Calculations on AsAu2Na4Sb (Amm2) ((100) in-plane biaxial strain of +1.5%) with DFT-PBE (remark: doubtful) yield a conduction-band effective mass of 0.13 m₀.
With DFT (r2SCAN), we obtain for InLu3O6 (Pm) a conduction-band effective mass of 0.39 m₀.
Calculations on GeSi (Cm) with DFT-PBEsol (remark: doubtful) yield a conduction-band effective mass of 0.26 m₀.
Calculations on AlO3Sb (P4mm) (under 1 GPa pressure) with rev-vdW-DF2 yield a conduction-band effective mass of 0.33 m₀.
Calculations on LiBe2BO3F2 (R32) with AM05 yield a conduction-band effective mass of 0.66 m₀.
Calculations on Al3LuO6 (R3) with SCAN yield a conduction-band effective mass of 0.42 m₀.
With DFT (LDA), we obtain for O6ScY3 (R3) ((10-10) in-plane biaxial strain of +0.5%) a conduction-band effective mass of 0.68 m₀.
With DFT-PBEsol, we obtain for GaAl3P2As2 (Pm) (+2.4% uniaxial strain along [001], other dimensions held) (remark: doubtful) a conduction-band effective mass of 0.16 m₀.
With PBE+D3(BJ), we obtain for Hf3S5Se3Zr (Cm) (+1% biaxial strain parallel to (100), zero out-of-plane strain) a conduction-band effective mass of 0.54 m₀.
Calculations on Ga3N4Sc (Pm) with DFT-PBEsol yield a conduction-band effective mass of 0.22 m₀.
With DFT-PBE, we obtain for sodium hydroxide (Pbcm) ((010) in-plane biaxial strain of +1.5%) a conduction-band effective mass of 0.43 m₀.
Calculations on C8Si7Sn (P3m1) with GFN1-xTB (tight binding) yield a conduction-band effective mass of 0.82 m₀.
With DFT-PBEsol, we obtain for O5SnW (Pmm2) (remark: doubtful: the gap is so narrow that the bands may be inverted) a conduction-band effective mass of 0.27 m₀.
With DFT-PBEsol, we obtain for tetragonal rutile tin dioxide (uniaxial strain ε = +1.5% along [001]) a conduction-band effective mass of 0.17 m₀. Experimentally, unstrained SnO2 (P42/mnm) has an electron mass of 0.3 m_e (density-of-states).
Calculations on a 2D form of Sb2SeTe2 (biaxial strain ε∥ = +4.8%) with DFT-PBE (remark: doubtful: the gap is so narrow that the bands may be inverted) yield a conduction-band effective mass of 0.09 m₀.
With DFT-PBE, we obtain for 8H-silicon carbide (P6_3mc) (uniaxial strain ε = -0.75% along [11-20]) a conduction-band effective mass of 0.38 m₀. Experimentally, unstrained SiC (phase not stated) has an electron mass of 0.6 m_e.
With DFT-PBE, we obtain for BST50 (Pm) a conduction-band effective mass of 0.65 m₀.
Calculations on clinopyroxene MgGeO3 (C2/c) (at 4.5 GPa) with PBEsol+D3(BJ) yield a conduction-band effective mass of 0.34 m₀.
With BLYP, we obtain for AlInN3Sc (P3m1) a conduction-band effective mass of 0.29 m₀.
With TPSS, we obtain for hafnium titanate (P-4m2) (under 3 GPa pressure) (remark: doubtful) a conduction-band effective mass of 1.10 m₀.
With DFT-PBEsol, we obtain for GeMgO4Zn2 (Ima2) a conduction-band effective mass of 0.79 m₀.
Calculations on silica (I4/mmm) (+1.5% biaxial strain parallel to (001), zero out-of-plane strain) with DFT-PBE yield a conduction-band effective mass of 0.57 m₀. As measured, SiO2 (amorphous) has an electron mass of 0.5 m_e (film, tunnelling effective mass, thermally grown thin oxide, Fowler-Nordheim tunnelling).
Calculations on hafnon (hafnium silicate) (uniaxial strain ε = +1.2% along [100]) with DFT-PBEsol (remark: doubtful) yield a conduction-band effective mass of 2.99 m₀.
Calculations on Ge4SSe3 (Pm) (-2.4% biaxial strain parallel to (001), zero out-of-plane strain) with DFT (LDA) (remark: doubtful: the gap is so narrow that the bands may be inverted) yield a conduction-band effective mass of 0.19 m₀.
With mBJ, we obtain for O8TiZr3 (Amm2) (remark: doubtful) a conduction-band effective mass of 3.53 m₀.
Calculations on HgS2Zn (P6_3mc) with DFT-PBE yield a conduction-band effective mass of 0.06 m₀.
With DFT (LDA), we obtain for W5S6Se4 (Cm) (-1.6% biaxial strain in the (001) plane) (remark: doubtful) a conduction-band effective mass of 0.55 m₀.
Calculations on I2OSr2 (Cmmm) with DFT (r2SCAN) yield a conduction-band effective mass of 0.64 m₀.
Calculations on HfO3Sn (I4/m) with DFT-PBE yield a conduction-band effective mass of 0.41 m₀.
Calculations on a 2D form of antimony selenide (biaxial strain ε∥ = +1%) with DFT-PBEsol yield a conduction-band effective mass of 0.12 m₀.
With DFT (LDA), we obtain for BaO2STi (Pm) (uniaxial strain ε = -2.4% along [010]) (remark: doubtful) a conduction-band effective mass of 0.63 m₀.
With vdW-DF-C09, we obtain for MoSSe (P-6m2) (+1% biaxial strain in the (0001) plane) a conduction-band effective mass of 0.61 m₀.